{"formula": "tetragonal Ti8N5", "sg": "P-4m2, No. 115", "case": "-1.5% biaxial strain in the (100) plane", "xc": "DFT (LDA)", "density of states within about 0.4 eV of the Fermi level [states/eV per atom]": 0.562}
{"formula": "trigonal HgCdMgTe3", "sg": "P3m1, No. 156", "xc": "PBEsol+D3(BJ)", "calculated smallest direct gap [eV]": 0.383}
{"formula": "trigonal AlCuRh", "sg": "P3m1, No. 156", "case": "at 9 GPa", "xc": "MACE-MPA-0 (machine-learned potential)", "remark": "without LO-TO splitting", "highest zone-center phonon [cm⁻¹]": 368}
{"formula": "monoclinic Si5GeN8", "sg": "Pm, No. 6", "xc": "GFN1-xTB (tight binding)", "electron effective mass [electron masses]": 0.88}
{"formula": "Mg3CdF8", "sg": "Pm-3m", "xc": "DFT-PBE", "remark": "without LO-TO splitting", "highest zone-center phonon [cm⁻¹]": 473}
{"formula": "GeSi4C", "sg": "P3m1", "case": "+1% biaxial strain in the (0001) plane", "xc": "DFT-PBEsol", "lattice constant a [Å]": 3.648, "lattice constant c [Å]": 9.012, "density [g/cm³]": 3.150, "mean distance to the nearest neighbour [Å]": 2.143, "shortest distance from Si to its first shell of neighbours [Å]": 1.902, "longest distance from Si to its first shell of neighbours [Å]": 2.381}
{"formula": "hcp Mg", "sg": "P63/mmc, No. 194", "xc": "TPSS", "density of states within about 0.2 eV of the Fermi level [states/eV per atom]": 0.416}
{"formula": "trigonal PtCo2Fe3", "sg": "P-3m1, No. 164", "case": "+1.12% shear strain between [11-20] and [0001]", "xc": "EAM (force field)", "energy relative to the unstrained cell [meV/atom]": 0.312, "shear stress [GPa]": 0.774}
{"formula": "trigonal Hf3SnO8", "sg": "P3m1, No. 156", "case": "+1% biaxial strain in the (0001) plane", "xc": "DFT (LDA)", "hole mass (harmonic mean over directions) [m_e]": 1.701, "energy relative to the unstrained cell [meV/atom]": 1.440, "mean in-plane stress, positive in tension [GPa]": 0.876}
{"formula": "tetragonal Ti2BiKO6", "sg": "P4/mmm, No. 123", "case": "at 10 GPa", "xc": "DFT-PBEsol", "remark": "doubtful", "electron effective mass [electron masses]": 0.66}
{"formula": "cooperite (PtS)", "xc": "WC", "remark": "without LO-TO splitting", "highest zone-center phonon [cm⁻¹]": 483}
{"formula": "double perovskite MoFeBa2O6", "sg": "Fm-3m, No. 225", "xc": "DFT-PBE", "density [g/cm³]": 6.421, "mean distance to the nearest neighbour [Å]": 2.160, "lattice constant a [Å]": 8.145, "mean distance from the Fe site to its 6 nearest neighbours [Å]": 2.112, "measured": "a = 8.06 Å (double perovskite)"}